{"compound": "gaseous AlMe(iBu)", "system": "name: isobutyl(methyl)aluminium", "method": "G0W0@ωB97X-D3(BJ)//ωB97X-D3(BJ)", "remark": "not checked against measurements", "electron binding energy of occupied level 13, numbered downward from the highest with degenerate levels taken together [eV]": 15.8, "electron binding energy of occupied level 14, numbered downward from the highest with degenerate levels taken together [eV]": 18.5, "electron binding energy of occupied level 15, numbered downward from the highest with degenerate levels taken together [eV]": 21.7, "electron binding energy of occupied level 16, numbered downward from the highest with degenerate levels taken together [eV]": 22.2, "electron binding energy of occupied level 17, numbered downward from the highest with degenerate levels taken together [eV]": 25.2}
{"compound": "Si(100)-(2×1):Br with Br–Si–Si–Br dimers", "system": "C atom (in C2H6Al; bonded to 3 H and Al; one of 2 alike) of reacted AlMe3 (split into C2H6AlBr (with Br from the slab, with no bond to the surface) and CH3 (on Si)), coverage 0.85 per nm²", "method": "HSE06 ΔSCF on r²SCAN+rVV10 geometries", "remark": "not checked against measurements; other products may be lower", "C 1s BE shift from the vapor-phase AlMe3 value for C with bonds to 3 H and Al [eV]": -0.77}
{"compound": "the reaction CHOH* → HCO* + H* on Al/Ru-terminated RuAl(110)", "method": "harmonic transition-state theory on rev-vdW-DF2", "remark": "this method missed its lab check on barriers; further bonds break past the saddle", "log10 kf(200 °C) in s⁻¹": 7.5, "log10 kf(300 °C) in s⁻¹": 8.6, "log10 kf(400 °C) in s⁻¹": 9.3, "log10 of the reverse reaction rate per site in s⁻¹ at unit coverages and 300 °C": -0.1}
{"compound": "bare rutile GeO2(110)", "system": "ordered monolayer of the carboxylic acid C5H10O2 (R-COOH → RCOO* + H*, R = butyl, H* on a surface anion)", "method": "r²SCAN+rVV10 on rev-vdW-DF2 geometries", "remark": "not checked against measurements; sensitive to the slab's thickness; a small difference, which magnifies errors; at one density or more, protons moved, so the layer isn't quite the equation's product", "differential reaction energy per molecule from 3.74 to 4.20 molecules/nm² (negative = favorable) [eV]": -0.9}
{"compound": "wurtzite BeO", "space_group": "P63mc", "system": "vacancy of O, net spin 0 μB at charge 0 and 1 μB at charge -1", "method": "r2SCAN", "remark": "one charge is never the lowest (negative U)", "generalized coordinate change ΔQ, charge states 0/-1 [amu^½ Å]": 1.36, "largest single-atom relaxation between charge states 0 and -1 [Å]": 0.19}
{"compound": "amorphous InGaZnO4 of low density (5.53 g/cm³)", "system": "O atom (of a hydroxyl; neighbours In at 2.18 Å (which has 5 O), In at 2.30 Å (5 O), In at 2.35 Å (6 O); H at 0.977 Å; 0.98 Å from the defect) at interstitial H (charge +1; as a hydroxyl; nearest metals In at 2.6 Å, In at 2.6 Å, In at 2.7 Å, Ga at 2.8 Å and Ga at 2.8 Å), 1 eV broadening, energy scale calibrated to ZnO's measured peak", "method": "r²SCAN with half a core hole", "remark": "such values missed their lab check; a learned potential made the glass; includes a lasting rearrangement of the glass", "photon energy at which the O K-edge absorption cross section first reaches 0.25 Mb [eV]": 533.10, "centroid energy of the O K-edge absorption spectrum between 528 and 548 eV [eV]": 539.81, "energy of the 1st of 3 peaks in the oxygen K-edge X-ray absorption spectrum [eV]": 536.3, "O K-edge NEXAFS peak energy (2nd peak out of 3) [eV]": 539.2, "photon energy at the 3rd of 3 O K-edge absorption maxima [eV]": 546.3}
{"compound": "the reaction Ti(CH3)(NH2)Cp2* → Ti(NH2)Cp2* + CH3* on N/Ti-terminated TiN(100)", "method": "optB88-vdW//rev-vdW-DF2", "remark": "this method puts whole depositions too far uphill", "reaction energy relative to isolated adsorbed species, without coadsorbate interactions [eV]": -0.60}
{"compound": "(0001) surface of β-Si₃N₄ terminated by NH₂ (6.0 nm⁻²) and NH (6.0 nm⁻²)", "system": "etch step (*N)2(*NH)SiH + HF(g) → (*N)2SiHF···*NH2 (HF adding across the Si-N back bond (to *NH)), 1.50 nm² cell", "method": "rev-vdW-DF2//r²SCAN+rVV10", "remark": "not checked against measurements", "energy of adsorption before reaction (negative = favourable) [eV]": -0.77}
{"compound": "MoN", "space_group": "Pnma", "system": "Cl at a vacancy trap on the Mo sublattice", "method": "PBEsol on rescaled r²SCAN geometries", "remark": "not checked against measurements; the small cell strains the interstitial, raising its energy", "common logarithm of the vacancy content per matrix atom that puts half of the Cl in Cl–vacancy complexes at 100 °C": -28.2, "common logarithm of the vacancy content per matrix atom that puts half of the Cl in Cl–vacancy complexes at 400 °C": -15.9, "common logarithm of the vacancy content per matrix atom that puts half of the Cl in Cl–vacancy complexes at 800 °C": -10.1}
{"compound": "shorted FeCAP made of (001)-oriented Pca21 Hf₀.₅Zr₀.₅O₂ and (111)-oriented, nitrogen-terminated NbN electrodes", "system": "8 cation planes thick, ordered alloy, rock-salt NbN strained to fit the film, abrupt single-domain model, polarization counted from cubic fluorite", "method": "r²SCAN+rVV10", "remark": "not checked against measurements; an electrode reconstructed", "through-thickness electric field in the film (positive along P, negative against it) [MV/cm]": 10.2}
{"compound": "Si(001) with an overlayer of Al₂O₃", "system": "added P atom (bonded to 2 Si at 2.23 to 2.24 Å and 1 Al at 2.64 Å; 0.5 Å into the Si from the interface) at a Si dangling bond (backed by two Si and one O) with P in place of the Si (charge -2; 0.5 Å into the Si from the interface) in a stack", "method": "PBEsol ΔSCF on HSE06 geometries", "remark": "atoms' shifts narrowly missed their lab check; one small model of the interface; includes a wider rearrangement of the stack; the defect has rebonded away from its first site", "P 2p3/2 BE (vs. Si VBM, calibrated to one measured peak) [eV]": 127.40}
{"compound": "clean Mo(110) surface after addition of 7.2 S/nm²", "system": "recoil ejection of MoS from the surface, kick along the outward normal to the group MoS as a whole with ligands that it shared with its neighbours, which has 10 Mo-Mo, 1 Mo-S and 3 S-Mo bonds to the surface and whose Mo lies 1.72 Å below the highest atom, 0.84 nm² cell at 0 K", "method": "r2SCAN", "mean Bader charge on the bonded Mo neighbors before the kick [e]": 0.21, "mean Bader charge on the bonded S neighbors before the kick [e]": -0.69}
{"compound": "transition state of the gas-phase protolysis TaH3Cp2 + CH3SH → TaH2(CH3S)Cp2 + H2", "system": "singlet path", "method": "ωB97X-D3(BJ)", "r(Ta–H) for the bond being broken [Å]": 1.94, "MBO(Ta–H) for the breaking bond": 0.43, "r(H–S) for the bond being broken [Å]": 1.73, "MBO(H–S) for the breaking bond": 0.30, "length of the forming Ta–S bond [Å]": 2.82, "Mayer bond order of the forming Ta-S bond": 0.62}
{"compound": "α-cristobalite SiO₂(101) slab bearing 4.9 single silanols (≡Si-OH) per square nanometer of surface", "system": "band of the bend of OH bonded to Si (mixed with the Si-O stretch of OH bonded to Si; motion of the slab's own bonds; the higher in wavenumber of 2 such; one mode per cell) at the reacting site before the step O-MoOCl3* + H2O → O-MoOCl2(OH)* + HCl (earlier: MoOCl4 binds at O-H and loses Cl as HCl), 1.6 nm² cell", "method": "PBEsol", "remark": "not checked against measurements", "infrared intensity I⊥ (per cell, field perpendicular to the surface plane) [km/mol]": 120}
{"compound": "AlAs", "system": "point defect v(Al), net spin 3 μB at charge 0 and 2 μB at charge -1", "method": "DD-r²SCAN", "remark": "the spin is unsure; from an extrapolated curve; such barriers missed their lab check, and real ones can be far lower", "classical activation energy for electron capture at charge 0, from the CC diagram [eV]": 1.13, "classical thermal barrier for hole capture from the 1D configuration-coordinate model, starting charge state -1 [eV]": 0.42}
{"compound": "NH₂/Cu(110), clean surface", "system": "coverage 0.93 per nm², intact", "method": "RPBE", "remark": "the same calculation in r2SCAN+rVV10 missed its lab check", "adsorption energy (negative if bound) [eV]": -2.55}